Simulation summary

SiO2 on Si0.75Ge0.25(001) with the in-plane lattice parameter of the Si0.75Ge0.25 fixed to that of Si, Si dangling bond (backed by two Si and one Ge, a model of the Pb1 centre) near the interface, 1.0 Å into the Si0.75Ge0.25 from interface 1, total charge 0, reaction: Si-H → bare Si + H on a nearby anion by HSE06 (remark: one path at one site in one model; this method missed its lab check) → Ea (forward) 2.69 eV, reverse barrier 0.27 eV, reaction energy 2.41 eV